Calculated properties

1. Sc4RhPd2Ag (R-3m): r2SCAN meta-GGA partial DOS of Sc 3d states at EF per eV and Sc atom 0.58, partial DOS of Rh 4d states at EF per eV and Rh atom 0.25, partial DOS of Pd 4d states at EF per eV and Pd atom 0.19, partial DOS of Ag 4d states at EF per eV and Ag atom 0.054
2. orthorhombic SrAg2BSe4 (I222): r2SCAN meta-GGA partial DOS of Ag 4d states at EF per eV and Ag atom 0.26, partial DOS of Sr 4d states at EF per eV and Sr atom 0.066, partial DOS of B 2p states at EF per eV and B atom 0.061, partial DOS of Se 4p states at EF per eV and Se atom 0.51
3. orthorhombic CuMgRhO4 (Imma): r2SCAN+U partial DOS of Cu 3d states at EF per eV and Cu atom 0.089, partial DOS of Rh 4d states at EF per eV and Rh atom 0.90, partial DOS of O 2p states at EF per eV and O atom 0.20
4. Ti2Ge (I4/mmm): r2SCAN meta-GGA partial DOS of Ti 3d states at EF per eV and Ti atom 0.89, partial DOS of Ge 4s states at EF per eV and Ge atom 0.006, partial DOS of Ge 4p states at EF per eV and Ge atom 0.12